Computed values

formula	symmetry	system	functional	remark	result	lab value
Al2NAs	Pmn2_1	-	DFT-LDA	-	density of states within about 0.2 eV of the Fermi level 0.082 states/eV per atom	-
Pb2BiTaO6	P4/mmm	pressurized to 3 GPa	GGA-PBEsol	-	density of states within about 0.2 eV of the Fermi level 0.173 states/eV per atom	-
BaHfSbBi	R3m	-	SCAN	-	density of states within about 0.2 eV of the Fermi level 0.210 states/eV per atom; mean Fermi velocity 5.850 10⁵ m/s	-
GeSb	Fm-3m	-	GGA-PBEsol	doubtful	density of states within about 0.2 eV of the Fermi level 0.506 states/eV per atom	-
ZrNbN2	P4/mmm	uniaxial strain ε = +1% along [001]	GGA-PBEsol	-	density of states within about 0.2 eV of the Fermi level 0.439 states/eV per atom; energy relative to the unstrained cell 1.636 meV/atom; uniaxial stress, positive in tension 5.556 GPa	-
L12 Cu3Ag	Pm-3m	+2% biaxial strain in the (001) plane	AM05	doubtful	density of states within about 0.2 eV of the Fermi level 0.268 states/eV per atom	-
GdV2Ge2	I4/mmm	-	LDA (VWN)	-	density of states within about 0.2 eV of the Fermi level 0.445 states/eV per atom; spin polarisation near the Fermi level 1.78 %; largest spin moment on one atom 6.950 μB	-
VTeSe	P3m1	in the NiTeSe lattice	DFT-LDA	-	density of states within about 0.2 eV of the Fermi level 0.865 states/eV per atom; mean Fermi velocity 2.154 10⁵ m/s; spin polarisation near the Fermi level 65.53 %; largest spin moment on one atom 1.148 μB	-
Ir3Co7	P3m1	under biaxial strain of +0.5% in the (0001) plane	GGA-PBEsol	-	density of states within about 0.2 eV of the Fermi level 1.062 states/eV per atom; spin polarisation near the Fermi level -19.76 %; largest spin moment on one atom 1.645 μB; energy relative to the unstrained cell 1.056 meV/atom; mean in-plane stress, positive in tension 2.946 GPa	-
RuCoNiSi6	P3m1	-	SCAN	-	density of states within about 0.2 eV of the Fermi level 0.333 states/eV per atom	-
PrBi2O4Br	P4/mmm	in the PrBi2O4I lattice	GGA-PBEsol	-	density of states within about 0.2 eV of the Fermi level 1.047 states/eV per atom; spin polarisation near the Fermi level 97.25 %; largest spin moment on one atom 1.782 μB	-
Nb3Mo3C4	P4mm	-	GGA-PBEsol	-	density of states within about 0.2 eV of the Fermi level 0.471 states/eV per atom	-
HfNbAl6	C2/m	-	GGA-PBEsol	-	density of states within about 0.2 eV of the Fermi level 0.270 states/eV per atom	-
Ti2W2VN5	I4mm	-	LAK	-	density of states within about 0.2 eV of the Fermi level 0.432 states/eV per atom	-
ZrTaSe4	P-3m1	-	r2SCAN+rVV10	-	density of states within about 0.2 eV of the Fermi level 0.405 states/eV per atom	-
siderite (FeCO3)	-	under biaxial strain of -1% in the (11-20) plane	GGA-PBEsol	-	density of states within about 0.2 eV of the Fermi level 0.875 states/eV per atom; spin polarisation near the Fermi level -100 %; largest spin moment on one atom 3.358 μB; energy relative to the unstrained cell 0.974 meV/atom; mean in-plane stress, positive in tension -1.772 GPa	unstrained FeCO3 (calcite type, R-3c): ordered moment 5 μB (for Fe, neutron diffraction)
hcp Ru	P6_3/mmc	under biaxial strain of +1.5% in the (10-10) plane	rSCAN	-	density of states within about 0.2 eV of the Fermi level 0.816 states/eV per atom; mean Fermi velocity 6.495 10⁵ m/s	-
MgSi3	P-6m2	-	DFT-LDA	-	density of states within about 0.2 eV of the Fermi level 0.419 states/eV per atom	-
MoIr	Pm-3m	-	WC	-	density of states within about 0.2 eV of the Fermi level 1.946 states/eV per atom; mean Fermi velocity 3.949 10⁵ m/s	-
BaHfPt2	Amm2	-	vdW-DF-C09	doubtful: it relaxed to a cell whose proportions differ from the given one's by over 8%	density of states within about 0.2 eV of the Fermi level 0.694 states/eV per atom; mean Fermi velocity 3.480 10⁵ m/s	-
TiTaSi4	F222	+4.5% uniaxial strain along [100]	r2SCAN meta-GGA	-	density of states within about 0.2 eV of the Fermi level 0.244 states/eV per atom; energy relative to the unstrained cell 29.34 meV/atom; uniaxial stress, positive in tension 13.90 GPa	-
CoCuAl	F-43m	-	LAK	-	density of states within about 0.2 eV of the Fermi level 0.902 states/eV per atom; mean Fermi velocity 3.808 10⁵ m/s; spin polarisation near the Fermi level -58.76 %; largest spin moment on one atom 1.884 μB	-
TiNbS3Se	P3m1	-	DFT-LDA	-	density of states within about 0.2 eV of the Fermi level 0.517 states/eV per atom	-
rhodplumsite (Rh3Pb2S2)	-	-	r2SCAN meta-GGA	-	density of states within about 0.2 eV of the Fermi level 0.507 states/eV per atom; melting point 1149 K	-